Calculated properties

- CsK2InCl6 (R-3): vdW-DF3-opt1 mixing enthalpy with respect to R-3 K3InCl6 and R-3 Cs3InCl6 21.23 meV/atom
- Cs2KInCl6 (R-3): Hartree-Fock (remark: doubtful: the cell and its end members may not have kept one structure) mixing enthalpy with respect to R-3 K3InCl6 and R-3 Cs3InCl6 -22.56 meV/atom